Calculated properties

TiVMo6N8 in P-3m1 was studied in PBEsol (remark: doubtful: the cell and its end members may not have kept one structure), where its mixing enthalpy with respect to P63/mmc TiMo3N4 and P63/mmc VMo3N4 equals -0.445 meV/atom.